First-principles data

WC predicts that Fe1 Ge1 Sc1 [I4/mmm] (spin-paired calculation) has a density of states within about 0.4 eV of the Fermi level of 0.614 states/eV per atom.
HSE predicts that Al4 As4 In1 Sb1 [I-4m2] ((001) biaxial strain, ε = +1.6%) has a strain normal to the (001) plane of -1.599 %.
HSE06+D3(BJ) gives Ca2 Mg1 O4 Zn1 [Pmm2] a calculated smallest direct gap of 3.357 eV.
r²SCAN predicts that As4 Ga2 Sr3 [C2/m] (uniaxially strained by -0.5% along [010]) has a longest distance from As to its first shell of neighbours of 2.632 Å and a mean transverse strain of -0.006 %.
GGA-PBE predicts that Au2 Fe2 P1 Rh3 [Pbam] has a magnetic moment of 0.9 μB/atom.
SevenNet-0 (machine-learned potential) gives Al2 Cu3 Ir2 Nb1 [P3m1] a shear modulus (Hill average) of 23.58 GPa, a Young's modulus (Hill average) of 67.51 GPa, an elastic constant C11 of 201.3 GPa, an elastic constant C12 of 165.4 GPa, an elastic constant C13 of 116.5 GPa and an elastic constant C33 of 277.1 GPa.
mTASK predicts that ReWSe4 [P-3m1] (at 6 GPa) has a density of states within about 0.4 eV of the Fermi level of 0.447 states/eV per atom.
DFT-LDA predicts that Sc2MnIr2NiAl2 [P-4m2] (remark: doubtful: it includes the strain energy of another functional's geometry) has a formation energy of -0.7 eV/atom.
PET-OMat-S+D3(BJ) (machine-learned potential) gives As1 Ca4 Cs4 P1 Sb2 [Fmm2] a volume of 38 Å³/atom.
GGA-PBEsol predicts that Mg1 Se4 Zn3 [Cm] has an elastic Debye temperature of 256.7 K.
HSE predicts that LiCd2GaTe4 [I-42m] has a calculated band gap of 2.1 eV.
vdW-DF gives Al1 Cu6 Ge1 [P4/mmm] (remark: doubtful: it includes the strain energy of another functional's geometry) a formation energy of 0.0 eV/atom.
WC predicts that Hf₂CSe MAX phase ((0001) in-plane biaxial strain of +2.4%, no out-of-plane cell relaxation) has a density of states within about 0.2 eV of the Fermi level of 0.188 states/eV per atom.
v2-sregTM predicts that Al5 Ir1 Ta2 [C2/m] has a calculated band gap of 0.0 eV.
PET-MAD-S 1.6 (machine-learned potential) gives In1 S6 Y3 [Cmc2₁] a shear modulus (Hill average) of 30.94 GPa, a Young's modulus (Hill average) of 80.44 GPa, a Poisson's ratio (Hill average) of 0.300, a longitudinal speed of sound in a polycrystal of 5.183 km/s, a transverse speed of sound in a polycrystal of 2.770 km/s and an elastic Debye temperature of 321.0 K.
r²SCAN gives HfZrSn2S8 [C2/m] a lattice constant a of 12.80 Å, a lattice constant b of 7.344 Å, a lattice constant c of 7.340 Å, a density of 4.461 g/cm³, a mean distance to the nearest neighbour of 2.552 Å and a β of the conventional cell of 124.5 °.